a tetragonal K<sub>2</sub>RbCl<sub>3</sub>(110) slab (I4/mmm, tetragonal) (film thickness 6.3 Å) was studied in DFT-PBEsol, where its ionisation energy equals 6.13 eV.
a hexagonal CaGa<sub>2</sub>GeTe(11-20) slab (P6<sub>3</sub>mc, hexagonal) (film thickness 8.5 Å) was studied in PET-MAD-S 1.6 (machine-learned potential), where its E<sub>surf</sub> equals 0.68 J/m^2.
Within DFT-PBE, orthorhombic Ga<sub>2</sub>Al<sub>2</sub>P<sub>3</sub>As (Pmm2, orthorhombic) is found to have a mean atomic volume of 21.5 A^3/atom.
Within r²SCAN+D3(BJ), As substituting for Se in Al4SeS3 (P3m1) (1 in 4) (remark: doubtful) is found to have a calculated widest band gap in the vicinity of the Fermi level of 1.151 eV.